DFT results

TlAu3S2 in P-3m1 by r²SCAN -> mass per unit volume 9.12 g/cm^3, decomposition energy ΔE_d (compound minus competing phases) 74 meV atom⁻¹, E_coh per atom 3.23 eV atom⁻¹
Li2Si2O5 in P2/c by r²SCAN -> mass per unit volume 2.38 g/cm^3, decomposition energy ΔE_d (compound minus competing phases) -1 meV atom⁻¹, E_coh per atom 5.80 eV atom⁻¹; vs expt.: Li2Si2O5 (phase not stated): density = 2.45 g/cm³ (single crystal)
HfPdSi in Pnma by GGA-PBE -> mass per unit volume 10.63 g/cm^3, decomposition energy ΔE_d (compound minus competing phases) -85 meV atom⁻¹, E_coh per atom 5.84 eV atom⁻¹, total density of states (TDOS) at E_F 0.07 per eV per atom
Cs2TlICl4 in P4/mmm by r²SCAN -> mass per unit volume 3.53 g/cm^3, decomposition energy ΔE_d (compound minus competing phases) 97 meV atom⁻¹, E_coh per atom 2.70 eV atom⁻¹
Ta5Os3C in P63/mcm by r²SCAN -> mass per unit volume 17.87 g/cm^3, E_coh per atom 8.32 eV atom⁻¹, total density of states (TDOS) at E_F 0.50 per eV per atom
bismuth(III) bromide (BiBr3) in R-3c by r2SCAN+D4 -> mass per unit volume 5.51 g/cm^3, decomposition energy ΔE_d (compound minus competing phases) 32 meV atom⁻¹; vs expt.: BiBr3 (P21/c): density = 5.7 g/cm³ (298 K)
CsLuS2 in P63/mmc by r²SCAN -> mass per unit volume 5.56 g/cm^3, decomposition energy ΔE_d (compound minus competing phases) -67 meV atom⁻¹, E_coh per atom 4.82 eV atom⁻¹
FeCr2Te4 in C2/m by GGA-PBE -> mass per unit volume 6.98 g/cm^3, decomposition energy ΔE_d (compound minus competing phases) 71 meV atom⁻¹, E_coh per atom 3.37 eV atom⁻¹, total density of states (TDOS) at E_F 0.61 per eV per atom